{"compound": "82HfO₂-18SiO₂ glass (mol%)", "method": "r²SCAN+rVV10", "remark": "a learned potential made the glass; this method failed its lab check; its conductivities tend to be low", "AF thermal conductivity at 100 K [W/m·K]": 0.373, "AF thermal conductivity at 150 K [W/m·K]": 0.511, "AF thermal conductivity at 200 K [W/m·K]": 0.616, "AF thermal conductivity at 250 K [W/m·K]": 0.694, "AF thermal conductivity at 400 K [W/m·K]": 0.824, "AF thermal conductivity at 500 K [W/m·K]": 0.865}
{"compound": "58La₂O₃-42Al₂O₃ glass (mol%)", "method": "r²SCAN+rVV10", "remark": "a learned potential made the glass; this method failed its lab check; its conductivities tend to be low", "AF thermal conductivity at 600 K [W/m·K]": 0.845}